Calculated properties

| crystal | method | remark | DH_298 (bond dissociation enthalpy) [kJ/mol] |
|---|---|---|---|
| gas-phase reaction NiCl2(SMe2) → NiCl2 + Me2S | CCSD(T)//PBE0-D3(BJ) | the program warned about an electronic state | 105.8 |
| the gas-phase reaction NiCl2(CO) → NiCl2 + CO | CCSD(T)//PBE0-D3(BJ) | a ground state's spin is unsure; the program warned about an electronic state | 51.4 |